Computed values

Within DFT-PBEsol, the (112̄0) surface of InTi₄SbN₂ (P6̄m2, hexagonal) (6.3 Å film) is found to have a surface energy per unit area of 1.71 J/m^2.
Within DFT-HSE06, the (010) surface of YRh2Bi2 (Pmmn) (9.5 Å film) (remark: doubtful: it includes the strain energy of another functional's geometry) is found to have a surface energy per unit area of 0.78 J/m^2.
The (110) surface of NiRu₄Y₅ (P4/mmm, tetragonal) (4.8 Å film) was studied in r²SCAN+rVV10, where its work function Φ equals 3.06 eV.
Al₂GaAsSb₂ (Cm, monoclinic) was studied in DFT-HSE06, where its calculated minimum direct band gap equals 1.617 eV.
Hg₃BeTe₄ (I4̄2m, tetragonal) was studied in WC (remark: doubtful: it includes the strain energy of another functional's geometry), where its ΔHf equals -0.17 eV atom⁻¹.
A neutral H interstitial in Sc2AgGa2 (P4/mbm) (30-atom cell, from the pure elements) was studied in DFT-PBEsol, where its energy of formation equals -0.49 eV.
Li substituting for Zr in c-Zr3N4 (I-43d) (1 in 12) was studied in DFT-r2SCAN, where its unit cell dimension a equals 6.748 Å, its doped-site bond distance d_avg, averaged over the 8 nearest neighbours equals 2.409 Å and its ΔV_atom/V_atom equals -1.282 %.
Within DFT-HSE06, the (010) surface of In₅N₂AsSb₂ (Cm, monoclinic) (6.0 Å film) is found to have a CBM depth below vacuum of 4.22 eV.
Within DFT-r2SCAN, CuNi₄Co (P4/mmm, tetragonal) is found to have a C13 of 165.6 GPa, a C33 of 281.4 GPa, a C44 of 132.5 GPa, a maximum site-projected spin moment of 1.967 μB, a Poisson's ratio (Hill) of 0.313 and an isotropic aggregate VP of 5.955 km s⁻¹.
A neutral Ge vacancy (VGe) (site 3 of 3) in NiSrGe₂ (P2/m, monoclinic) (32-atom cell, from the pure elements) was studied in r²SCAN+rVV10, where its energy of formation equals 1.93 eV.
A neutral F vacancy (VF) in GaTlF₆ (R3̄, rhombohedral) (32-atom cell, from the pure elements) was studied in DFT-HSE06 (remark: doubtful: it includes the strain energy of another functional's geometry), where its energy of formation equals 3.33 eV.
Within HISS, a sheet of Hf4VS8Se2 (Cm) (2 layers) is found to have a net spin moment of 0.07 Bohr magnetons per atom.